Calculated properties

Calculations on C15 Co2Ti with PET-OMat-S (machine-learned potential) yield a formation energy of -0.31 eV per atom.

Calculations on SnHgSeTe [Pmn21] with rev-vdW-DF2 yield a formation energy of -0.18 eV per atom.

With r²SCAN, we obtain for Hf3Zr3AlPb [R-3] a formation energy of -0.18 eV per atom.

With rev-vdW-DF2, we obtain for SnTiS4 [P-3m1, No. 164] a formation energy of -0.96 eV per atom.